DFT results

Formula	Space group	Case	Method	Result
tetragonal ordered Hf0.75Zr0.25O2	#115	ε_biax = +3% in the (100) plane	SevenNet-0 (machine-learned potential)	V/N 12 A^3/atom
rhombohedral Cd2TiSnO6	#146	-	DFT (PBE)	V/N 13 A^3/atom
trigonal In6PAs5	#156	-	r2SCAN+D3(BJ)-ATM	theoretical direct gap Eg,dir 0.259 eV
cubic Mg3ScAg4	#229	-	DFT (PBE)	cell parameter a 6.742 angstrom; theoretical density 5.952 g/cm³; mean nearest-neighbour distance 2.920 angstrom